Simulation summary

We ran DFT (r2SCAN) on Ba2CaLi4P4Sr (No. 12) (-0.75% uniaxial strain along [100]) and found that its hole mass (harmonic mean over directions) is 0.289 m_e.
We ran DFT (r2SCAN) on O7Sc2Zr2 (No. 227) (remark: doubtful) and found that its hole mass (harmonic mean over directions) is 1.134 m_e.